First-principles data

bare a-Al₂O₃, (1-ethyl-1,4-cyclohexadiene)(ethylbenzene)ruthenium adsorbed, 1.11 nm² supercell
functional: r2SCAN+rVV10
remark: crowded by its periodic images; includes a rearrangement of the surface; one patch of a glass that a learned potential made
minimum interatomic distance between Ru of the adsorbed molecule and Al of the substrate surface: 2.59 Å
maximum adsorption-induced Ru–C bond stretching in the molecule: 4 %
Q_Bader(adsorbate): 0.13 e